First-principles data

Within HSE, Ag2HgGeTe2Se2 in C2, No. 5 is found to have a theoretical VBM–CBM gap of 0.56 eV.

Cu2CdSiS4 in Pmn21, No. 31 was studied in an optimally tuned hybrid with spin-orbit coupling, where its theoretical VBM–CBM gap equals 2.61 eV. Measurements on it find a band gap of 2.45 eV (wurtz-stannite, 300 K, indirect).